Hf₃SnSe₈ (space group P2/m); rVV10; formation energy per atom: -1.00 eV per atom